First-principles data

Calculations on Ta2RuCo3Ni2 [Cmmm] with PBEsol yield an energy relative to the composition-weighted average of Ta2RuCo5 and Ta2RuNi5 in their Cmmm forms of -1.737 meV atom⁻¹, a Poisson's ratio from the Hill-averaged bulk and shear moduli of 0.283, a polycrystalline longitudinal sound velocity of 5.823 km s⁻¹, a transverse elastic wave velocity in the polycrystal of 3.203 km s⁻¹ and a Debye temperature (elastic) of 461.8 K.